Simulation summary

When the oxidation of the Si–Si bond in the silicon cluster model SiH(SiH3)F-SiH3 by ClO⁻ in aqueous solution (microsolvated by 3 additional H2O, c(etchant) = 1 mol/L, oxidation in multiple steps) is calculated with r2SCAN-D4/SMD//B3LYP-D4 (remark: this method missed its lab check), the G_rel of the reactant complex (RC) at 25 °C, with the infinitely separated reactants set to zero is 21.5 kJ/mol, the G_rel of the intermediate (adduct, 25 °C, separated reactants as reference) is -3.7 kJ/mol, the Gibbs energy of the second transition state relative to the separated reactants (Si-O forms, Si-Si breaks and O-Cl breaks, 25 °C) is -2.4 kJ/mol and the ΔG(separated reactants → product complex) at 25 °C is -476.9 kJ/mol.
When the aqueous cleavage of the Ge-O bond of Ge(GeH3)(OH)2-OGeH3 (a cluster model of germanium's native oxide) by water (in neat water with 3 additional explicit waters, associative route) is calculated with LC-ωPBE-D3(BJ)/SMD//B3LYP-D4 (remark: this method missed its lab check), the G_rel of the reactant complex (RC) at 25 °C, with the infinitely separated reactants set to zero is 17.4 kJ/mol, the Gibbs activation energy ΔG‡ of TS1 measured from the separate reactants (2 H transfers with formation of the Ge-O bond, 25 °C) is 91.6 kJ/mol, the G_rel of the intermediate (adduct, 25 °C, separated reactants as reference) is 44.3 kJ/mol and the ΔG(separated reactants → product complex) at 25 °C is 21.6 kJ/mol.